calcite-type SrCO3 (space group R-3c), +3% uniaxial strain along [1-100], other dimensions held by GGA-PBEsol -> energy relative to the unstrained cell 4.116 meV/atom, uniaxial stress, positive in tension 3.402 GPa
Hg2Cd2SeSTe2 (space group Pmm2), -1% biaxial strain in the (001) plane by DFT-LDA -> energy relative to the unstrained cell 0.904 meV/atom, mean in-plane stress, positive in tension -0.458 GPa
WMoS2Se2 (space group P3m1), under uniaxial strain of -2% in the [11-20] direction by GFN1-xTB (tight binding) -> energy relative to the unstrained cell 3.846 meV/atom, uniaxial stress, positive in tension -3.462 GPa
PbSnTe2 (space group Pmma), (001) in-plane biaxial strain of +1%, no out-of-plane cell relaxation by PET-OMat-S (machine-learned potential) -> energy relative to the unstrained cell 1.772 meV/atom, mean in-plane stress, positive in tension 0.805 GPa
C (space group Fd-3m), +1% biaxial strain in the (110) plane by PBEsol+D3(BJ) -> energy relative to the unstrained cell 3.900 meV/atom, mean in-plane stress, positive in tension 12.25 GPa
ZnHgSSe (space group Pmm2), -1.5% equibiaxial strain in (001) by Stillinger-Weber (force field) -> energy relative to the unstrained cell 2.688 meV/atom, mean in-plane stress, positive in tension -1.199 GPa
In4N3As (space group Amm2), -1% equibiaxial strain in (010) by GFN1-xTB (tight binding) -> energy relative to the unstrained cell 1.087 meV/atom, mean in-plane stress, positive in tension -0.894 GPa
GaAl3P3As (space group Cm), +2% equibiaxial strain in (001) by PET-MAD-S 1.6+D3(BJ) (machine-learned potential) -> energy relative to the unstrained cell 7.116 meV/atom, mean in-plane stress, positive in tension 2.694 GPa
HfTiZr2O8 (space group I-42m), -1.5% equibiaxial strain in (110) by PET-OMat-S (machine-learned potential) -> energy relative to the unstrained cell 2.158 meV/atom, mean in-plane stress, positive in tension -2.273 GPa
InTeI, 2D sheet, uniaxial strain of +1.5% parallel to the shortest primitive vector by SevenNet-l3i5+D3(BJ) (machine-learned potential) -> energy relative to the unstrained cell 0.414 meV/atom, uniaxial stress, positive in tension 0.172 N/m
2H-ScCuO2 (space group P63/mmc), +2.4% equibiaxial strain in (10-10) by GGA-PBE -> energy relative to the unstrained cell 14.03 meV/atom, mean in-plane stress, positive in tension 6.927 GPa
TaTi4C5 (space group R-3m), under uniaxial strain of +1.5% in the [0001] direction by PET-MAD-S 1.6 (machine-learned potential) -> energy relative to the unstrained cell 2.702 meV/atom, uniaxial stress, positive in tension 5.699 GPa
W2Re (space group Fmmm), -1% equibiaxial strain in (001) by SevenNet-l3i5 (machine-learned potential) -> energy relative to the unstrained cell 5.474 meV/atom, mean in-plane stress, positive in tension -5.680 GPa
CaTaO3 (space group Pm-3m), under uniaxial strain of -0.75% in the [110] direction by SevenNet-l3i5 (machine-learned potential) -> energy relative to the unstrained cell 0.179 meV/atom, uniaxial stress, positive in tension -0.585 GPa
BiSbTe (space group P3m1), +4.5% uniaxial strain along [1-100], other dimensions held by GGA-PBEsol (remark: doubtful) -> energy relative to the unstrained cell 13.56 meV/atom
GaAl3S6 (space group R3), +0.8% equibiaxial strain in (0001) by GGA-PBE -> energy relative to the unstrained cell 1.338 meV/atom, mean in-plane stress, positive in tension 1.588 GPa
NbW3S2Se6 (space group Cm), -0.8% equibiaxial strain in (001) by PBE+D3(BJ) -> energy relative to the unstrained cell 1.137 meV/atom, mean in-plane stress, positive in tension -1.145 GPa
BaPt5 (space group P6/mmm), -1% equibiaxial strain in (0001) by MACE-MPA-0 (machine-learned potential) -> energy relative to the unstrained cell 2.767 meV/atom, mean in-plane stress, positive in tension -2.272 GPa
Fe5Co3Pt2 (space group P4/mmm), -3% equibiaxial strain in (001) by MACE-MPA-0 (machine-learned potential) -> energy relative to the unstrained cell 11.93 meV/atom, mean in-plane stress, positive in tension -4.996 GPa
cubic SrTiO3 (space group Pm-3m), -1.5% uniaxial strain along [111] by MACE-MPA-0 (machine-learned potential) -> energy relative to the unstrained cell 2.401 meV/atom, uniaxial stress, positive in tension -4.181 GPa
Cs2PdI6 (space group Fm-3m), +2% uniaxial strain along [110] by r2SCAN+D3(BJ) -> energy relative to the unstrained cell 0.815 meV/atom, uniaxial stress, positive in tension 0.308 GPa
Cu2PbO2 (space group C2/c), (010) in-plane biaxial strain of -2.25%, no out-of-plane cell relaxation by SevenNet-0 (machine-learned potential) -> energy relative to the unstrained cell 6.414 meV/atom, mean in-plane stress, positive in tension -3.117 GPa
In2GeSiO7 (space group Cm), +1% biaxial strain in the (001) plane by GGA-PBEsol -> energy relative to the unstrained cell 0.981 meV/atom, mean in-plane stress, positive in tension 1.561 GPa
PbSnO2, 2D sheet, uniaxial strain of -1.5% parallel to the shortest primitive vector by MACE-MPA-0 (machine-learned potential) -> energy relative to the unstrained cell 0.029 meV/atom, uniaxial stress, positive in tension -0.019 N/m